a-B2Si2O7/SiGe interface / r2SCAN with hybrid band edges (remark: a learned potential made the glass; this method failed its lab check) / electron barrier from the semiconductor into the insulator 4.119 eV / hole barrier from the semiconductor into the insulator 5.427 eV
MgPd on BP(001) / r2SCAN with HSE06 band edges (remark: this method failed its lab check) / φBn 1.26 eV / φBp 0.69 eV
Ni segregated on the Ti site at the C49-TiSi2(021)/Si(110) contact interface, 1.19×10¹⁴ per cm² / HSE06 (remark: another sort of site lies lower; a nearly equal site gives another shift; an idealized interface; the same calculation in r2SCAN failed its lab check) / n-type Schottky barrier ΦBn 0.79 eV / p-type Schottky barrier height 0.36 eV
α-Ga2O3(0001)–Mg3La interface / r2SCAN with HSE06 band edges (remark: this method failed its lab check) / φBn -0.25 eV / φBp 4.87 eV
Si→As substitution at the TiN(111)∥4H-SiC(0001) interface, 3.05×10¹⁴ per cm² / HSE06 (remark: the cell has a built-in field; a lone dopant may differ; an idealized interface; the same calculation in r2SCAN failed its lab check on Si and Ge) / n-type Schottky barrier ΦBn 0.36 eV / p-type Schottky barrier height 2.77 eV
GaSb(110)–HfC interface / r2SCAN with HSE06 band edges (remark: this method failed a lab check: a barrier's change between two contacts on one III–V crystal; this method failed a lab check: a barrier's change between two nitrides or other such compounds on Si or Ge) / φBn 0.66 eV / φBp -0.13 eV
P4/mmm TiAlN2(001) [rock salt (100)]/Pnnm OsP2(101) stack / r2SCAN+rVV10 with HSE06 band edges (remark: this method failed a lab check: a barrier's change between two metals on one substrate) / φBn 0.89 eV / φBp 0.49 eV
Ta3N5(110) (pseudobrookite structure) covered by CuZn(110) / r2SCAN+rVV10 with HSE06 band edges / φBn 0.43 eV